Computed values

Zn3Mg2O5 in R3m, #160 by MACE-MPA-0 (machine-learned potential) → bulk modulus 124 GPa
Y3Ga2N5 in R3m, #160 by MACE-MPA-0 (machine-learned potential) → bulk modulus 99 GPa
In2Ga3AsP4 in Imm2 by GGA-PBEsol → bulk modulus 74 GPa
GaKGeSe3S in P1, #1 by GGA-PBEsol → bulk modulus 19 GPa